Computed values

* bare copper(111), reaction HfCl4 → HfCl3* + Cl* at a full inhibitor layer of diethyl disulfide (bound by Et2S2 → 2 C2H5S*; 2.7 per nm²), less one molecule per cell,, 10 Pa gas pressure, 1.48 nm² cell: transition-state theory on r²SCAN+rVV10 (remark: not checked against measurements; the inhibitors move aside, over an unknown barrier; the reference layer relaxed to a lower form; with estimated vibrations) Arrhenius activation energy of the reaction from the adsorbed state at 250 °C 0.35 eV, log₁₀ of the Arrhenius prefactor for the surface reaction starting from the adsorbed state, in s⁻¹, at 250 °C 13.1, log10 k_fwd (k_fwd in s⁻¹, adsorbed reactant) at 250 °C 9.7, log k_b (base 10, backward reaction, s⁻¹) at 250 °C 8.1, log10(forward TOF / s⁻¹) at 250 °C, without the back reaction 4.1
* bare tungsten(110), reaction AlMe2(OiPr) → AlC4H10O* + CH3* (AlMe2(OiPr) = isopropoxodimethylaluminium) at a full inhibitor layer of aniline (bound by aniline → C6H6N* + ½ H2; 2.7 per nm²), A = 1.48 nm² per cell: optB88-vdW//r²SCAN+rVV10 (remark: not checked against measurements; the inhibitors move aside, over an unknown barrier) reaction energy from the separated reactants to the adsorbed products -0.30 eV
* bare TiN(100) surface, (cyclopentadienyl)indium adsorbed on a full inhibitor layer of aniline (bound by aniline → C6H6N* + ½ H2; 4.5 per nm²), less one molecule per cell,, 10 Pa gas pressure, 1.78 nm² cell: transition-state theory on rev-vdW-DF2//r²SCAN+rVV10 (remark: not checked against measurements; its electronic state is in doubt; with estimated vibrations) log10 θ_mol,eq (fractional, non-reactive) at 250 °C -8.6
* amorphous SiO2 after drying, with exposed, strained Si and a free OH coverage of 1.4 per nm², tricarbonyl(trimethylenemethane)ruthenium adsorbed on a full inhibitor layer of butanethiol (bound by BuSH → C4H9S* + H*; 0.7 per nm²), A = 1.45 nm² per cell: rev-vdW-DF2//r²SCAN+rVV10 (remark: not checked against measurements; one patch of a glass that a learned potential made; the slab has a lower form) adsorption energy for molecular (undissociated) adsorption, negative if favorable -0.57 eV
* amorphous HfO2 with 6.7 OH per nm², carrying the product of O-H* + Ru(EtCp)(dmpd) → O-Ru(EtCp)* + Hdmpd, reaction Ru(EtCp)* + H2 → RuH* + EtCpH, 1.19 nm² cell, gas at 10 Pa: transition-state theory on HSE06-D3(BJ)//r²SCAN+rVV10 (remark: not checked against measurements; from a constrained structure, not a true saddle; one patch of a glass that a learned potential made; the reference surface relaxed to a lower form; with estimated vibrations) log10(net TOF / s⁻¹) at 150 °C, without competing reactions -30.5, log10(net TOF / s⁻¹) at 250 °C, without competing reactions -23.2, log10(net TOF / s⁻¹) at 350 °C, without competing reactions -18.2, log10(net TOF / s⁻¹) at 450 °C, without competing reactions -14.7
* non-crystalline RuO2 skin on Ru(0001) carrying 3.8 OH groups per nm² (native oxide of ruthenium, modelled), reaction C2H3O2* → C2H3O* + O* at a full inhibitor layer of acetic acid (bound by AcOH + OH* → C2H3O2* + H2O; 3.8 per nm²), A = 1.57 nm² per cell: optB88-vdW//r²SCAN+rVV10 (remark: r2SCAN+rVV10 missed its lab check on layers' densities and losses; its electronic state is in doubt; one patch of a glass that a learned potential made; the products may lie far above their lowest places) ΔE_rxn (adsorbed products) 1.54 eV
* bare ruthenium(0001), reaction AlHMe2 → AlCH4* + CH2* + H* (in which further bonds part too; AlHMe2 = hydridodimethylaluminium), A = 1.01 nm² per cell: rev-vdW-DF2//r²SCAN+rVV10 (remark: not checked against measurements) reaction energy from the separated reactants to the adsorbed products -3.52 eV
* bare Pt(111), reaction Hf(NMe2)4 → C8H23HfN4* + H* (by C-H scission; Hf(NMe2)4 = tetrakis(dimethylamido)hafnium) at a full inhibitor layer of acetic acid (bound by AcOH → C2H3O2* + ½ H2; 7.2 per nm²), less one molecule per cell,, 1.67 nm² cell, gas at 10 Pa: transition-state theory on rev-vdW-DF2//r²SCAN+rVV10 (remark: not checked against measurements; from a constrained structure, not a true saddle; with estimated vibrations) Arrhenius activation energy of the reaction from the adsorbed state at 250 °C 1.60 eV, log10 k_fwd (k_fwd in s⁻¹, adsorbed reactant) at 250 °C -2.4, log10 of the fraction of impinging molecules that react at 250 °C -14.3
* native oxide of Co metal (wurtzite CoO(0001) model, 5.7 bridging OH groups per nm²), reaction [C4H9O3P]H* + HfCl4 → [C4H9O3P]HfCl3* + HCl at a full inhibitor layer of butylphosphonic acid (bound by BuPO3H2 → PC4H10O3* + H*; 2.8 per nm²), A = 1.40 nm² per cell: HSE06-D3(BJ)//r²SCAN+rVV10 (remark: not checked against measurements; a chelated product may be lower) reaction energy from the separated reactants to the adsorbed products -1.75 eV, reaction energy from the separated reactants to the separated products -1.26 eV
* bare TaN(100) (cubic, distorted), HfCl4 adsorbed on a full inhibitor layer of pyridine (bound by pyridine → C5H4N* + ½ H2; 5.2 per nm²), A = 1.54 nm² per cell: optB88-vdW//r²SCAN+rVV10 (remark: not checked against measurements; its electronic state is in doubt; the ideal slab's distortion is peculiar to this cell; the reference layer relaxed to a lower form) adsorption energy for molecular (undissociated) adsorption, negative if favorable -0.49 eV
* bare molybdenum(110), tris(tert-butoxy)(hydroxy)silane adsorbed on a full inhibitor layer of butanethiol (bound by BuSH → C4H9S* + ½ H2; 5.9 per nm²), less one molecule per cell,, A = 1.54 nm² per cell: r²SCAN+rVV10 (remark: not checked against measurements) adsorption energy for molecular (undissociated) adsorption, negative if favorable -0.77 eV
* hydroxylated hexagonal La2O3(0001), with 10.0 OH per nm², reaction O-H* + MoCl5 → O-MoCl4* + HCl at a full inhibitor layer of aniline (bound by aniline + OH* → C6H6N* + H2O; 3.3 per nm²), 1.20 nm² cell: optB88-vdW//r²SCAN+rVV10 (remark: not checked against measurements; a surface atom is drawn up, over an unknown barrier; from a constrained structure, not a true saddle; the adsorbed precursor is ionized, so this holds only at about one per cell; the reference layer relaxed to a lower form; the slab has a lower form; the surface has many forms, and lower ones may exist; the true top may be higher) E_TS − E_IS, with the adsorbed state as initial state (IS) 1.22 eV
* Ge(100)-(2×1), with one H on each dimer atom, reaction Ge-H* + MoCl5 → Ge-MoCl4* + HCl, 1.28 nm² cell, gas at 10 Pa: transition-state theory on r²SCAN+rVV10 (remark: this method missed its lab check on sticking probabilities; an electron probably moves on adsorption) log10(net TOF / s⁻¹) at 150 °C, without competing reactions 3.8, log10(net TOF / s⁻¹) at 250 °C, without competing reactions 3.3, log10(net TOF / s⁻¹) at 350 °C, without competing reactions 2.8, log10(net TOF / s⁻¹) at 450 °C, without competing reactions 2.5
* a-Al2O3 (7.2 OH/nm²), reaction O-H* + MoCl5 → O-MoCl4* + HCl at a full inhibitor layer of 1,2-ethanedithiol (bound by ethanedithiol + OH* → C2H5S2* + H2O; 2.7 per nm²), A = 1.11 nm² per cell: r²SCAN+rVV10 (remark: not checked against measurements; an unconfirmed saddle; one patch of a glass that a learned potential made; the slab has a lower form) ΔE‡ relative to the separated reactants 0.51 eV, E_TS − E_IS, with the adsorbed state as initial state (IS) 1.84 eV, change in transition-state energy on inhibition, inhibited minus uninhibited, most favourable site on each surface 1.82 eV
* Si(100)-(2×1), with one NH2 and one H on each dimer, and every NH2 on the same side of the row, reaction N-H* + HfCp(NMe2)3 → N-Hf(C5H5)(NMe2)2* + HNMe2 (HfCp(NMe2)3 = (cyclopentadienyl)tris(dimethylamido)hafnium), 1.18 nm² cell, gas at 10 Pa: transition-state theory on rev-vdW-DF2//r²SCAN+rVV10 (remark: this method missed its lab check on sticking probabilities) log10(net TOF / s⁻¹) at 150 °C, without competing reactions -3.8, log10(net TOF / s⁻¹) at 250 °C, without competing reactions -4.0, log10(net TOF / s⁻¹) at 350 °C, without competing reactions -4.2, log10(net TOF / s⁻¹) at 450 °C, without competing reactions -4.3
* amorphous Si3N4 with 4.3 NH2 and 4.3 NH per nm², reaction N-H* + MoCp2H2 → N-MoH(C5H5)2* + H2 (MoCp2H2 = bis(cyclopentadienyl)dihydridomolybdenum) at a full inhibitor layer of acetic acid (bound by AcOH + NH2* → C2H3O2* + NH3; 4.3 per nm²), less one molecule per cell,, 1.16 nm² cell: r²SCAN+rVV10 (remark: not checked against measurements; its edge-sharing tetrahedra may be unusually reactive; one patch of a glass that a learned potential made; the slab has a lower form) reaction energy from the separated reactants to the adsorbed products 0.83 eV, reaction energy from the separated reactants to the separated products 0.91 eV
* Si0.5Ge0.5(100) surface with each dimer's Si bearing OH and its Ge bearing H, on alternate sides of the dimer row, reaction O-[C3H9Si]* + HfCl4 → O-HfCl3* + [C3H9Si]Cl at a full inhibitor layer of (dimethylamino)trimethylsilane (bound by SiMe3(NMe2) + H* → SiC3H9* + C2H7N; 3.3 per nm²), less one molecule per cell,, 10 Pa gas pressure, 1.22 nm² cell: transition-state theory on ωB97M-V//r²SCAN+rVV10 (remark: not checked against measurements; one random arrangement of the alloy; with estimated vibrations) log10 k_fwd (k_fwd in s⁻¹, adsorbed reactant) at 250 °C -9.3